DFT results

According to r²SCAN, an O atom (bonded to 1 In and 3 Zn at 1.93 to 2.21 Å) in amorphous multicomponent oxide with In, Ga and Zn cations in a mole ratio of 2:1:3 (sample 6, generated by quenching, no defect introduced) (remark: such values missed their lab check; a learned potential made the glass) has a quadrupole coupling C_Q of ¹⁷O of 3.86 MHz and a field-gradient asymmetry η of 0.64.
At the LAK on r²SCAN geometries level, an O atom (bonded to 2 Ga and 1 Zn; 3.83 Å from the defect) at an O vacancy with one H 3.9 Å away (charge -1; as H on metal; the missing O was bonded to 1 Ga and 3 Zn; the metals nearest to the vacant site are Ga at 1.6 Å, Zn at 1.6 Å, Ga at 2.0 Å, Ga at 3.2 Å and Ga at 3.3 Å) in amorphous multicomponent oxide with In, Ga and Zn cations in a mole ratio of 1:3:2 (remark: such values missed their lab check; a learned potential made the glass; it may ionize in a larger cell; metals trap two of the electrons, and in HSE06 such forms are almost never as stable as charge +1) shows a quadrupole coupling C_Q of ¹⁷O of 4.47 MHz.